DFT results

With PBE, we obtain for Ca$_2$PdPb in Fm-3m a formation energy from the elements of -0.54 eV per atom.

Calculations on Sn in R-3 with r2SCAN yield a formation energy from the elements of 0.10 eV per atom. In experiments on Sn (gray, Fd-3m), the formation enthalpy is -2.1 kJ/mol (298 K, relative to white Sn).